Simulation summary

Task: estimate the PBEsol result for a neutral vacancy on the Si sublattice (next to 4 Co, 1 Pd and 4 Pt) in Co<sub>2</sub>PtPdSi<sub>2</sub> [P4mm] (24-atom simulation cell).
Answer: near-Fermi-level density of states (DOS, window half-width ≈ 0.4 eV) 0.876 states/eV per atom, spin polarisation in the vicinity of the Fermi level -30.10 %, total magnetization of the cell 5.138 μ_B and maximum site-projected spin moment 1.201 μ_B

Task: estimate the HSE06 result for a substitutional Mg impurity at the Ti site in TiS [P6<sub>3</sub>/mmc] (1 out of 18).
Answer: near-Fermi-level density of states (DOS, window half-width ≈ 0.4 eV) 0.457 states/eV per atom

Task: estimate the r2SCAN result for a neutral vacancy on the Al sublattice in Y<sub>4</sub>Zn<sub>3</sub>Al [Pmmm] (32-atom simulation cell).
Answer: near-Fermi-level density of states (DOS, window half-width ≈ 0.4 eV) 0.757 states/eV per atom

Q: What does r2SCAN give for Fe<sub>3</sub>PtPd<sub>2</sub> [Pmmm]?
A: The near-Fermi-level density of states (DOS, window half-width ≈ 0.4 eV) is 0.636 states/eV per atom, the spin polarisation in the vicinity of the Fermi level is -60.15 % and the maximum site-projected spin moment is 3.303 μ_B.